According to HSE06, the O-Si⁴⁺-O pathway for silicon migration around site 40 in glassy SiO$_{2}$ (model A, θ(Si-O-Si) = 128° and 128°) has a formation energy relative to the atom in crystalline Si of 5.06 eV, an energy change in the hop of -2.33 eV and a migration barrier of 1.41 eV.